First-principles data

At the DFT (r2SCAN) level, Ba3Gd2O5Br2 in No. 139 shows a ΔH_f of -3.1 eV atom⁻¹.